Within ωB97M-V with measured sublimation enthalpies, the reaction Ru(acac)2(CO)2(g) + 25/2 O2(g) → Ru(s) + 12 CO2(g) + 7 H2O(g) (acac: acetylacetonate) (remark: this method missed its lab check) is found to have a reaction enthalpy at 298 K of -54.04 eV.
the reaction 2 AlH3(N(CH3)3)(g) + Rh(CH2CHCH2)(CO)2(g) → RhAl(s) + AlH2(CH2CHCH2)(g) + 2 N(CH3)3(g) + 2 CO(g) + 2 H2(g) was studied in CCSD(T) with measured sublimation enthalpies and rev-vdW-DF2's formation energy of the solid, where its reaction enthalpy at 298 K equals -0.67 eV.
the reaction Ir(acac)3(g) + 69/4 O2(g) → Ir(s) + 15 CO2(g) + 21/2 H2O(g) (acac: acetylacetonate) was studied in ωB97M(2) with measured sublimation enthalpies (remark: the same calculation in ωB97M-V missed its lab check), where its reaction enthalpy at 298 K equals -74.42 eV.
the reaction Rh(C2H4)2(acac)(g) + 3/4 chd(g) → Rh(s) + 5/4 C6H6(g) + 2 C2H4(g) + 2 CO(g) + 11/4 H2(g) (acac: acetylacetonate, chd: 1,3-cyclohexadiene) was studied in ωB97M(2) with measured sublimation enthalpies (remark: the same calculation in ωB97M-V missed its lab check), where its reaction enthalpy at 298 K equals 1.90 eV.
the overall reaction MoBr4(g) + (4/3) (CH3)3CNH2(g) → Mo(s) + (4/3) CH3C(CH2)CH3(g) + (2/3) N2(g) + 4 HBr(g) was studied in ωB97M-V with measured sublimation enthalpies (remark: this method missed its lab check), where its reaction enthalpy at 298 K equals 1.30 eV.
the overall reaction WCl6(g) + 10 SiH3Cl(g) = WSi2(s) + 8 SiCl2(g) + 15 H2(g) was studied in ωB97M-V with measured sublimation enthalpies and rev-vdW-DF2's formation energy of the solid (remark: this method missed its lab check), where its reaction enthalpy at 298 K equals 4.69 eV.
the conversion of Mo(CO)6(g) + 2 SiHCl3(g) + 2 H2(g) into MoSi2(s) + 6 CO(g) + 6 HCl(g) was studied in CCSD(T) with measured sublimation enthalpies and rev-vdW-DF2's formation energy of the solid, where its reaction enthalpy at 298 K equals 5.37 eV.
Within ωB97M(2) with measured sublimation enthalpies and rev-vdW-DF2's formation energy of the solid, the reaction 1/2 [NiCl2]2(g) + 5/2 SiH3N(CH3)2(g) → NiSi2(s) + 1/2 SiCl4(g) + 5/2 HN(CH3)2(g) + 5/2 H2(g) (remark: the same calculation in ωB97M-V missed its lab check) is found to have a reaction enthalpy at 298 K of -2.50 eV.
Within ωB97M(2) with measured sublimation enthalpies and rev-vdW-DF2's formation energy of the solid, the reaction Nb(CH3O)5(g) + 2 SiCl4(g) → NbSi2(s) + 5 CO(g) + 7/2 H2(g) + 8 HCl(g) (remark: the same calculation in ωB97M-V missed its lab check) is found to have a reaction enthalpy at 298 K of 12.04 eV.
Within CCSD(T) with measured sublimation enthalpies and rev-vdW-DF2's formation energy of the solid, the reaction Ti(N(CH3)2)2Cl2(g) + Si3H8(g) → TiSi2(s) + 2 CH3NCH2(g) + SiCl2(g) + 5 H2(g) is found to have a reaction enthalpy at 298 K of 3.09 eV.
the reaction 2 Sc(MeCp)3(g) + Al(N(CH3)2)3(g) → Sc2Al(s) + 6 cyclo[C(CH2)CHCHCHCH](g) + 3/2 C2H2(g) + 3 HCN(g) + 9 H2(g) was studied in ωB97M-V with measured sublimation enthalpies and rev-vdW-DF2's formation energy of the solid (remark: this method missed its lab check), where its reaction enthalpy at 298 K equals 23.34 eV.
Within ωB97M-V with measured sublimation enthalpies and rev-vdW-DF2's formation energy of the solid, the reaction Co(iPr-dad)2(g) + 2/3 Si3H8(g) → CoSi2(s) + 8/3 CH3CCH(g) + 2 CH3CN(g) + C2H4(g) + 2 HCN(g) + 22/3 H2(g) (iPr-dad: 1,4-diisopropyl-1,4-diazabutadiene) (remark: this method missed its lab check) is found to have a reaction enthalpy at 298 K of 8.46 eV.
the reaction 2 Ru(dmbd)(CO)3(g) + 3 SiH4(g) → Ru2Si3(s) + 6 C2H2(g) + 6 CO(g) + 10 H2(g) (dmbd: 2,3-dimethylbutadiene) was studied in ωB97M(2) with measured sublimation enthalpies and rev-vdW-DF2's formation energy of the solid (remark: the same calculation in ωB97M-V missed its lab check), where its reaction enthalpy at 298 K equals 14.76 eV.
Within CCSD(T) with measured sublimation enthalpies and rev-vdW-DF2's formation energy of the solid, the reaction 31 Ni(tmeda)Cl2(g) + 6 Si2Cl6(g) + 49 H2(g) → Ni31Si12(s) + 31 tmeda(g) + 98 HCl(g) (tmeda: tetramethylethylenediamine) is found to have a reaction enthalpy at 298 K of 49.36 eV.
the reaction RuH2(PF3)4(g) + SiCl4(g) + H2(g) → RuSi(s) + 4 PF3(g) + 4 HCl(g) was studied in ωB97M-V with measured sublimation enthalpies and rev-vdW-DF2's formation energy of the solid (remark: this method missed its lab check), where its reaction enthalpy at 298 K equals 3.76 eV.
Within CCSD(T) with measured sublimation enthalpies and rev-vdW-DF2's formation energy of the solid, the reaction 6 Al(CH3CH(CH2)CH3)3(g) + Ti(N(CH3)2)2Cl2(g) → TiAl2(s) + 2 Al(CH3CH(CH2)CH3)2(N(CH3)2)(g) + 2 Al(CH3CH(CH2)CH3)2Cl(g) + 5 CH3CH(CH3)CH3(g) + 5 CH3C(CH2)CH3(g) is found to have a reaction enthalpy at 298 K of -0.98 eV.